First-principles data

When Al (P6/mmm) is calculated with EAM (force field), the lowest optical phonon at the zone centre (negative if imaginary) is 33.32 cm⁻¹.
When PbGe3Si (Imm2) (+3% uniaxial strain along [010]) is calculated with HSE, the density of states within about 0.2 eV of the Fermi level is 0.033 states/eV per atom, the energy relative to the unstrained cell is 7.178 meV/atom and the uniaxial stress, positive in tension is 2.910 GPa.